First-principles data

r2SCAN meta-GGA run on a-InGaZnO₄ (cooling rate 270 K/ps), Ga atom (bonded to 4 O; 3.31 Å from the defect) at an O vacancy (charge 0; the missing O was bonded to 2 In, 1 Ga and 1 Zn; nearest metals Ga at 1.5 Å, Zn at 2.2 Å, In at 2.3 Å, In at 2.8 Å and Ga at 3.3 Å) (remark: not checked against measurements; a learned potential made the glass; with the core hole its sign may differ) finished: initial-state Ga 1s binding-energy shift (relative to its element's mean in the defect-free film) = 0.00 eV, initial-state Ga 1s binding-energy shift (relative to the same atom without the defect) = -0.02 eV
RPBE at r2SCAN's lattice run on diamond cubic Si (Fd-3m), C on Si's site next to Zn on Si's site, charge -1, Cs but nearly C3v symmetry, local vibrational mode: the 2nd highest of 3 finished: harmonic wavenumber (64-site cell, one k-point) = 648 cm-1
CCSD(T) with measured sublimation enthalpies and rev-vdW-DF2's formation energy of the solid run on reaction 2 MoOCl4(g) + 7/2 SiH4(g) → MoSi2(s) + MoO2Cl2(g) + 3/2 SiCl4(g) + 7 H2(g) finished: reaction enthalpy at 298 K = -7.81 eV
PBEsol ΔSCF on r2SCAN+rVV10 geometries run on p(2×1)-O/Mo(110) (0.5 ML, threefold hollow), Cl atom (bonded to Mo; Cl-Mo 2.26 Å) of intact adsorbed MoCl5, areal coverage of 0.89 per square nanometer (remark: not checked against measurements; partly dissociated, with a bond stretched by over 18%; at best metastable, as a reacted form is lower; a charge-transfer final state, so the main line may lie higher) finished: core-level Cl 2p3/2 binding-energy shift (relative to Cl bonded to H in gaseous HCl, after adding the adsorbate-free surface's work function) = -4.22 eV
PBEsol + non-self-consistent spin-orbit coupling on rescaled r2SCAN geometries run on WSi2 (I4/mmm), free-standing 1.36 nm thick (110) film, 6 atomic layers finished: density of states at the Fermi level = 0.518 states/(eV atom)
optB88-vdW//rev-vdW-DF2 run on an adlayer of SiF on Si-terminated PtSi(011) (axes b < a < c), 1.58 nm² cell (remark: not checked against measurements; the surface itself rearranges; at best metastable in rev-vdW-DF2; a forced packing, past saturation) finished: mean formation energy per adsorbate (12.7 per nm², against HF(g), SiH4(g) and H2(g)) = -0.98 eV
rev-vdW-DF2 run on Ti on Mo's site beside O on S's site in free-standing monolayer 2H-MoS2 (remark: such values missed their lab check) finished: transition level above valence band (0/-1) = 0.78 eV, transition level below conduction band (0/-1) = 0.95 eV, transition level relative to the vacuum level (0/-1) = -5.38 eV, transition level above valence band (-1/-2) = 1.76 eV, transition level below conduction band (-1/-2) = -0.03 eV, transition level relative to the vacuum level (-1/-2) = -4.40 eV
binary-encounter-Bethe (BEB) theory on Hartree-Fock orbitals with an ωB97M-V threshold run on gaseous Cr(CO)2, name: dicarbonylchromium (remark: not checked against measurements; Hartree-Fock's electronic state may differ from DFT's; spin-contaminated) finished: electron-impact ionization rate coefficient (Maxwellian electrons, kT = 2 eV) = 1.1e-15 m³/s, electron-impact ionization rate coefficient (Maxwellian electrons, kT = 3 eV) = 4.3e-15 m³/s, electron-impact ionization rate coefficient (Maxwellian electrons, kT = 5 eV) = 1.7e-14 m³/s, electron-impact ionization rate coefficient (Maxwellian electrons, kT = 10 eV) = 6.8e-14 m³/s
optB88-vdW//rev-vdW-DF2 run on BCl3 adsorbed on Rh(211) (remark: the same calculation in rev-vdW-DF2 missed its lab check) finished: adsorption energy (negative if bound) = -1.73 eV, formation energy (against HCl(g), BH3(g) and H2(g)) = -4.16 eV
r2SCAN+rVV10 run on freestanding Hf₀.₅Zr₀.₅O₂ membrane with (1̄11) faces and 3 cation layers, derived from the monoclinic P21/c polymorph, alternating Hf/Zr atomic layers, clean surfaces (remark: not checked against measurements; the k-mesh can miss a band edge) finished: ionisation energy (mean of both faces) = 6.83 eV, electron affinity (mean of both faces) = 2.67 eV, computed band gap (counting any surface states) = 4.17 eV
r2SCAN on r2SCAN+rVV10 geometries run on α-cristobalite SiO2(101) with 4.9 F per nm², C atom (bonded to 3 H and Si; one of 3 alike) of intact adsorbed SiMe3(NMe2), coverage 0.61 per nm² finished: Bader charge of C (ground state) = -0.71 e, Bader charge of C (with the core hole, counting its charge) = -1.39 e, adsorbate's gain of Bader electrons with the core hole (which overstates the charge transfer) = 0.06, range of the initial-state C 1s shifts over the like atoms (highest less lowest) = 0.21 eV
r2SCAN+rVV10 run on tetragonal (P42/nmc) Hf0.5Zr0.5O2 with La on 6.25% of the cation sites and F on 3.12% of the anion sites, stress-free, one quasi-random Hf15Zr15La2O62F2 cell finished: effective coordination number of O = 3.3, mean bond length of O = 2.154 Å, effective coordination number of F = 2.6, mean bond length of F = 2.218 Å
rev-vdW-DF2 on r2SCAN+rVV10 geometries run on Si-rich hydrogenated amorphous silicon nitride (a-SiN:H, 13 at.% H, Si₅₂N₅₆H₁₆ supercell), reaction Si-Si + HF → Si-F + H-Si of one molecule with one Si-Si bond, minimum over the sampled bonds of this type (remark: the same calculation in r2SCAN+rVV10 missed its lab check on reaction energies; the glass is a bond-switching model) finished: reaction energy (from the free gas and the empty glass, negative if favourable) = -1.37 eV
r2SCAN + spin-orbit coupling run on BaPb (Cmcm), r2SCAN structure, axes c < a < b finished: product ρλ of resistivity and mean free path (constant mean free path, along a) = 58.2 ×10⁻¹⁶ Ω m², product ρλ of resistivity and mean free path (constant mean free path, along b) = 186 ×10⁻¹⁶ Ω m², product ρλ of resistivity and mean free path (constant mean free path, along c) = 39.9 ×10⁻¹⁶ Ω m², product ρλ of resistivity and mean free path (constant mean free path, from the conductivity's mean over directions) = 63.0 ×10⁻¹⁶ Ω m²
a collision-limit estimate on PBE0-D3(BJ) run on gas-phase reaction SiH3Cl → SiH2Cl + H (remark: not checked against measurements) finished: log10 of an upper bound on the high-pressure rate constant in s⁻¹ (200 °C) = -22.9, log10 of an upper bound on the high-pressure rate constant in s⁻¹ (300 °C) = -15.9, log10 of an upper bound on the high-pressure rate constant in s⁻¹ (400 °C) = -10.9
r2SCAN+rVV10 run on P21/c ZrO₂ with 12.5% of the cations replaced by Y and 6.25% by Mo, unstressed, disorder represented by a single Zr₂₆Y₄Mo₂O₆₄ quasirandom cell finished: effective coordination number of Y = 6.8, mean bond length of Y = 2.257 Å, effective coordination number of Zr = 6.6, mean bond length of Zr = 2.142 Å, effective coordination number of Mo = 5.9, mean bond length of Mo = 1.954 Å